We ran detailed balance with unit sticking on optB88-vdW//rev-vdW-DF2 on the AlH2(N(CH3)2) adsorbate on Mo(110) (remark: the same calculation in rev-vdW-DF2 missed its lab check on binding energies) and found that its lg(k_des/s⁻¹) at T = 200 °C is -14.1, its lg(k_des/s⁻¹) at T = 300 °C is -8.5 and its lg(k_des/s⁻¹) at T = 400 °C is -4.6.